Compound  Symmetry  Case  Functional  Remark  Result
cubic AlCoBe4  F-43m, cubic  -  r2SCAN  -  volume 8.7 Å³/atom
orthorhombic GaInP2  Cmmm, orthorhombic  superlattice period 3 + 3  HSE06  -  mean distance from Ga to its 4 nearest neighbours 2.393 Å
rhombohedral CoOs3Sc2  R-3m, rhombohedral  -  BEEF-vdW  doubtful: it includes the strain energy of another functional's geometry  formation energy -0.35 eV/atom
monoclinic BiSr4SbBr2  P21/m, monoclinic  superlattice period 2 + 2  PET-OMat-S (machine-learned potential)  -  shear modulus (Hill average) 10.85 GPa; Young's modulus (Hill average) 27.67 GPa; Poisson's ratio (Hill average) 0.275; longitudinal speed of sound in a polycrystal 2.774 km/s; transverse speed of sound in a polycrystal 1.545 km/s; elastic Debye temperature 151.8 K